With LAK, we obtain for YZnSn₂ (P4/nmm, #129) (relaxed using the r2SCAN functional) an areal ballistic conductance for transport normal to the (001) plane of 0.355 ×10¹⁵ S/m², an areal ballistic conductance for transport normal to the (100) plane of 0.557 ×10¹⁵ S/m², an areal ballistic conductance for transport normal to the (110) plane of 0.507 ×10¹⁵ S/m², an areal ballistic conductance for transport normal to the (101) plane of 0.534 ×10¹⁵ S/m² and an areal ballistic conductance for transport normal to the (111) plane of 0.499 ×10¹⁵ S/m².
With ωB97M(2)//PBE0-D3(BJ), we obtain for the gas-phase reaction AsH2(NEt2) → AsH2 + NEt2 (remark: not checked against measurements) a DH_298 (bond dissociation enthalpy) of 226.9 kJ/mol.
With DFT (PBEsol), we obtain for HfO₂ in the monoclinic P21/c phase with cation-site fractions of 6.25% La and 6.25% Y and a compensating O-site vacancy fraction of 3.12% (fully relaxed, single Hf₂₈La₂Y₂O₆₂ SQS) (remark: not checked against measurements) a relative energy with respect to the ferroelectric Pca2_1 phase of -24.4 meV per formula unit.
With r²SCAN+rVV10//rev-vdW-DF2, we obtain for the reaction AlH(N(CH3)2)* → Al(N(CH3)2)* + H* on Al-terminated γ-TiAl(110) (remark: this method puts whole depositions too far uphill; the slab's lower magnetic state isn't used) a reaction energy relative to isolated adsorbed species, without coadsorbate interactions of -0.08 eV.
Calculations on the reaction SiMe2(nBu)(NMe2) → C8H20NSi* + H* (by C-H scission, on the surface's metal atoms; SiMe2(nBu)(NMe2) = butyl(dimethylamino)dimethylsilane) on clean (100) surface of TiN (simulation cell cross-section 1.16 nm²) with RPBE//r²SCAN+rVV10 (remark: not checked against measurements) yield a ΔE, separated reactants → adsorbed products of 1.53 eV.
With r²SCAN+rVV10, we obtain for polar orthorhombic (space group No. 29) HfO₂ co-substituted with Y (12.5% of cation sites) and Si (6.25% of cation sites) plus compensating O-site vacancies (3.12% of O sites) (fully relaxed (zero stress), one Hf₂₆Y₄Si₂O₆₂ SQS realization, single ferroelectric domain, Voigt axes 1 ∥ long lattice vector and 3 ∥ P counted from fluorite) (remark: not checked against measurements; the polar phase is strongly distorted) an elastic modulus C44 of 68 GPa, an elastic modulus C55 of 53 GPa and an elastic modulus C66 of 90 GPa.
With ωB97M-V//ωB97X-D3(BJ), we obtain for gaseous Hf(NEtMe)4 (name: tetrakis(ethylmethylamido)hafnium (TEMAH)) a nitrogen 2p content of the orbital vacated by vertical electron removal of 75 %, a hydrogen 1s content of the orbital vacated by vertical electron removal of 13 %, a carbon 2p content of the orbital vacated by vertical electron removal of 6 % and an rms radius of the hole orbital for vertical ionization of 2.2 angstrom.
With scalar-relativistic r²SCAN, we obtain for the isolated neutral P–Ru diatomic system (lowest electronic state identified) a highest occupied molecular orbital (HOMO) energy at r = 0.2 Å of -5.36 eV, a highest occupied molecular orbital (HOMO) energy at r = 0.25 Å of -5.59 eV, a highest occupied molecular orbital (HOMO) energy at r = 0.3 Å of -5.67 eV, a highest occupied molecular orbital (HOMO) energy at r = 0.35 Å of -4.36 eV, a highest occupied molecular orbital (HOMO) energy at r = 0.4 Å of -4.90 eV and a highest occupied molecular orbital (HOMO) energy at r = 0.45 Å of -4.90 eV.
With harmonic transition-state theory on r²SCAN+rVV10//rev-vdW-DF2, we obtain for NH₃* + O* → NH₂* + OH* on the Si-terminated (101̄1) surface of hexagonal MoSi₂ (remark: the same calculation in rev-vdW-DF2 missed its lab check on barriers) a 300 °C reverse rate constant per site at unit coverages, log10(k/s⁻¹) of 8.6.
Calculations on clean, flat fcc Rh(110) surface (simulation cell covering 123 Å² of surface) with PBEsol + Boltzmann transport (remark: the same calculation in r2SCAN missed its lab check) yield a non-specularity 1 − p of electron scattering (0 if specular) of 0.481, an excess resistivity × film thickness per surface, thick-film limit, mean over current directions of 2.88 μΩ cm nm, a one surface's contribution to (ρ − ρ0)d in a thick film with current along [11̄0] of 2.15 μΩ cm nm, a one surface's contribution to (ρ − ρ0)d in a thick film with current along [001] of 3.61 μΩ cm nm, a pre-relaxation diffuseness 1 - p of electron scattering (0 if perfectly specular) of 0.547 and an excess resistivity × film thickness per surface, thick-film limit, assuming completely diffuse surface scattering of 6.00 μΩ cm nm.
Calculations on the gas-phase reaction InH2(NEtMe) → InH(NEtMe) + H with a collision-limit estimate on PBE0-D3(BJ) (remark: not checked against measurements) yield a log10 of an upper bound on the high-pressure rate constant in s⁻¹ at 200 °C of -14.9, a log10 of an upper bound on the high-pressure rate constant in s⁻¹ at 300 °C of -9.4 and a log10 of an upper bound on the high-pressure rate constant in s⁻¹ at 400 °C of -5.5.
Calculations on [Co(O₂)(H₂O)₅]⁺ dissolved in water (octahedral, quintet, ligand bound by 1 O; ligand, in any protonation state: peroxide) with B3LYP-D4/C-PCM with no outer waters (remark: a ligand is largely a radical, so the oxidation state is only formal) yield a Co–O bond distance to the ligand of 2.087 angstrom, a minimum Co–O(H2O) bond distance of 2.114 angstrom and a longest Co–OH2 bond length of 2.140 angstrom.
Calculations on dissociative electron attachment to gas-phase TiF₃(NH₃) yielding TiF₂(NH₃)⁻ + F with B2GP-PLYP-D3(BJ)//ωB97X-D3(BJ) (remark: not checked against measurements) yield a thermochemical threshold Eth(0 K) of 5.86 eV.
Calculations on Pca2₁ HfO₂ with Zr on 75% of cation sites, the dopants filling neighbouring cation planes one after another along b (fully relaxed Zr₂₄Hf₈O₆₄ supercell) with r²SCAN+rVV10 yield an average volume per cation of 33.69 Å^3 and an avg. polar displacement of anions vs. ideal fluorite lattice sites of 0.289 angstrom.
Calculations on an O atom (bonded to 3 In and 1 Zn at 1.94 to 2.28 Å) in amorphous In-Ga-Zn oxide (In:Ga:Zn = 4:2:3) (defect-free, quenched sample 3) with r²SCAN with semicore states (remark: such values missed their lab check; a learned potential made the glass) yield a ¹⁷O C_Q of -1.31 MHz.
Calculations on the aqueous cleavage of the Si-F bond of Si(SiH3)3-F (a cluster model of silicon after a halogen's etch) by acid hydrolysis with H3O⁺ (3 further explicit waters, etchant at 1 mol/L, direct path with no adduct) with DLPNO-CCSD(T)/CBS//B3LYP-D4 plus ωB97M-V/SMD solvation (remark: this method missed its lab check; no saddle was found, so a constrained structure stands in for it; a structure keeps a stray imaginary mode; probably too high, as the hydronium must stay beside the bond) yield a relative Gibbs energy of the TS at 25 °C (Si-O formation, Si-F cleavage and 2 H transfers, separated reactants = 0) of 97.5 kJ/mol.
Calculations on a Zn atom (bonded to 5 O; 2.70 Å from the defect) at an O vacancy (charge +2; the missing O was bonded to 3 In and 1 Zn; nearest metals In at 2.3 Å, In at 2.4 Å, In at 2.4 Å, Zn at 2.7 Å and Ga at 3.6 Å) in amorphous multicomponent oxide with In, Ga and Zn cations in a mole ratio of 4:1:1 with LAK on r²SCAN geometries (remark: such values missed their lab check; a learned potential made the glass; includes a lasting rearrangement of the glass) yield a C_Q(⁶⁷Zn) of -26.8 MHz.
With RPBE//r²SCAN+rVV10, we obtain for the reaction CH3* + H* → CH4(g) (recombinative desorption) at two neighbouring top atoms (Ga-CH3 and Ga-H) on Mg-substituted GaN(0001) (one Mg at the closest equivalent top-layer position with no bond to the reaction site, surface otherwise H-covered) (0.75 ML H coverage, 1.05 nm² surface cell) (remark: not checked against measurements; other bonds change too; the surface rearranged as it relaxed) a reaction energy to the separated products of -0.49 eV and a ΔE_rxn (adsorbed products, before desorption) of -0.31 eV.
Calculations on the reaction Si-O + H2O → Si-OH + H-O of one molecule with one Si-O bond in amorphous SiO_x (x = 1.75) in a supercell of composition Si₄₀O₇₀ (one typical bond, r = 1.62 Å, θ(Si–O–Si) = 125°, nearest neighbors of attacked Si: 4 O, of leaving O: 2 Si) with r²SCAN on r²SCAN+rVV10 geometries (remark: barely checked against measurements; the glass is a bond-switching model; probably about 0.2 eV too low, to judge by coupled cluster on molecules; the highest of 2 saddles) yield a transition state energy ETS (referenced to the free gas and pristine glass) of 1.36 eV and an energy barrier relative to the most stable pre-reaction complex at the bond of 1.66 eV.
With rev-vdW-DF2, we obtain for an adlayer of CH3 on Mo(110) (1.12 nm² cell) a work function at a coverage of 0.9 per nm² of 4.57 eV, a mean Bader charge per adsorbate at 0.9 per nm² of -0.51 e, a work function at a coverage of 3.6 per nm² of 3.90 eV, a mean Bader charge per adsorbate at 3.6 per nm² of -0.54 e, a work function at a coverage of 5.3 per nm² of 3.56 eV and a mean Bader charge per adsorbate at 5.3 per nm² of -0.54 e.
Calculations on the reaction 2 Ni(CH2CHCH2)Cp(g) + SiHCl3(g) + 3/5 H2(g) → Ni2Si(s) + 16/5 CpH(g) + 3 HCl(g) with RPBE//rev-vdW-DF2 (remark: this method missed its lab check, putting depositions too far uphill) yield an electronic energy change of the reaction, ΔE of 0.13 eV, a reaction free energy at 200 °C with each gas at 1 bar of -1.72 eV, a reaction free energy at 300 °C with each gas at 1 bar of -2.07 eV and a reaction free energy at 400 °C with each gas at 1 bar of -2.42 eV.
Calculations on a Ga atom (bonded to 4 O; 3.46 Å from the defect) at interstitial H (charge -1; as H on metal; nearest metals Zn at 1.5 Å, Ga at 2.1 Å, In at 2.6 Å, In at 3.2 Å and Ga at 3.5 Å) in amorphous In-Ga-Zn oxide (In:Ga:Zn = 2:1:1) with HSE06 on r²SCAN geometries (remark: such values missed their lab check; a learned potential made the glass; usually not the lowest form at this charge) yield a ⁷¹Ga quadrupole coupling constant (C_Q) of 35.5 MHz.
With r²SCAN+rVV10//rev-vdW-DF2, we obtain for decomposition of adsorbed CCHCHCCHCC to adsorbed CHCHC and adsorbed CCHCC on the Ru(101̄5) surface (remark: not checked against measurements) a reaction energy relative to isolated adsorbed species, without coadsorbate interactions of 0.07 eV.
With CCSD(T)//PBE0-D3(BJ), we obtain for the gas-phase reaction Te(NMe2)2 → TeH(NMe2) + MeN=CH2 (remark: not checked against measurements) a ΔH(298 K) of reaction of 66.6 kJ/mol.
With rev-vdW-DF2, we obtain for C40 niobium disilicide (P6₄22, #181) an E_f of -0.52 eV per atom. When it is measured, the formation enthalpy is -138 kJ/mol (298 K).
With TASK, we obtain for substitutional Mg on an In site near the amorphous Al₂O₃/amorphous In₃GaZn₂O₈ interface (2.4 Å from interface 1 on the amorphous In₃GaZn₂O₈ side) (remark: one site in one model; a metastable level in HSE06; the glass itself may hold the carrier; includes a wider rearrangement of the stack; the same calculation in HSE06 missed its lab check) a +1/0 CTL referenced to the VBM of amorphous In₃GaZn₂O₈ of 0.51 eV.
With PBE0-D3(BJ), we obtain for the gas-phase reaction [Ba(NEt2)2]2 → 2 Ba(NEt2)2 (remark: not checked against measurements) a reaction enthalpy for dissociation at 298 K of 190.4 kJ/mol and a ΔrS(298 K, 1 bar) of 232 J/(mol K).
Calculations on interstitial sodium at an intrinsic stacking fault on the (111) plane of aluminum phosphide (F4̄3m, #216) (charge state +1, relative to its most stable bulk site on the lower-energy side of the polar fault) with r²SCAN (VASP) (remark: not checked against measurements; uncertain by about 0.005 eV from the potential step across the fault) yield a defect site energy at a distance of 11.5 Å from the central plane of the fault in the anion-face direction (coordination: 4 Al, 6 P) of 0.070 eV and a site energy at 11.5 Å from the fault center toward the cation face, next to 4 P of 0.060 eV.
With ωB97M-V//ωB97X-D3(BJ), we obtain for gaseous SbF4 (name: antimony tetrafluoride) a F-centred 2p character of the orbital holding the additional electron in the structurally relaxed anion of 49 %, a Sb-centred 5s character of the orbital holding the additional electron in the structurally relaxed anion of 30 %, a Sb-centred 5p character of the orbital holding the additional electron in the structurally relaxed anion of 18 % and an RMS radius of the excess-electron orbital in the relaxed anion of 1.9 angstrom.
With r²SCAN-D4//ωB97X-D3(BJ), we obtain for the gas-phase silylation Nb(CH3O)5 + Si2H6 → Nb(CH3O)4(SiH3) + SiH3OCH3 (remark: not checked against measurements) an activation enthalpy at 298 K relative to the separated reactants on the singlet surface of 74.2 kJ/mol.
With r²SCAN on r²SCAN+rVV10 geometries, we obtain for one Xe atom in a-SiN:H with 20 at.% H (Si₄₄N₆₂H₂₆ model) (site of lowest insertion energy in one supercell, nearest atom of the unperturbed glass 0.73 Å from its center, tightest contact Xe–H 2.42 Å) (remark: not checked against measurements; the glass is a bond-switching model; counted from a lower form of the glass) an energy of solution from the gas phase (negative if energetically favourable) of 1.24 eV.
With r²SCAN+rVV10, we obtain for the reaction O-[C6H15Si]* + HfCl4 → O-HfCl3* + [C6H15Si]Cl at a full inhibitor layer of butyl(dimethylamino)dimethylsilane (bound by SiMe2(nBu)(NMe2) + H* → SiC6H15* + C2H7N; 2.1 per nm²) on amorphous SiO2 with 4.1 OH per nm² (1.45 nm² cell) (remark: one patch of a glass that a learned potential made; the slab has a lower form) an atoms-in-molecules (AIM) charge of the reacting O atom at the transition state of -1.58 e, an atoms-in-molecules (AIM) charge of the reacting Si atom at the transition state of 2.84 e, an atoms-in-molecules (AIM) charge of the reacting Hf atom at the transition state of 2.54 e and an atoms-in-molecules (AIM) charge of the reacting Cl atom at the transition state of -0.68 e.